First-principles data

| Crystal | Symmetry | Theory | Remark | E_mix (ref. Hf6C and Zr6C, both P-31m) [meV/atom] |
|---|---|---|---|---|
| ZrHf5C | Cm, no. 8 | AM05 | doubtful: it includes the strain energy of another functional's geometry | 0.938 |